Calculated properties

K2TlCl3 (Immm) (+1% biaxial strain in the (100) plane) was studied in r²SCAN, where its cell volume per atom equals 32.2 Å3/atom.
In5NP4 (R3m, no. 160) was studied in HISS, where its computed smallest valence-to-conduction band gap at the same k-point equals 0.296 eV and its hole conductivity effective mass (directional harmonic mean) equals 0.164 m₀.
BiCa2Sb2 (Immm, no. 71) was studied in HISS, where its cell volume per atom equals 30.4 Å3/atom.
Within OFR2, Ir2RhAl3 (Cmmm) is found to have a computed energy gap of 0.00 eV.
Al2GaAs3 (C222_1, no. 20) was studied in r²SCAN (remark: without LO-TO splitting), where its top zone-centre optical mode equals 386 cm-1.
Within r²SCAN, InMn (P6/mmm, no. 191) is found to have an electronic DOS in a window of about ±0.2 eV centered on the Fermi energy of 0.485 states/eV per atom, a degree of spin polarisation around EF of -43.42 % and a maximum local spin moment of 3.892 μB.
Within DFT-LDA, AlTa6Ge (Pm-3, no. 200) (remark: doubtful: it includes the strain energy of another functional's geometry) is found to have a formation enthalpy of -0.14 eV per atom.
Within rSCAN, Hf2S3Te (P3m1, no. 156) is found to have a computed energy gap of 0.00 eV.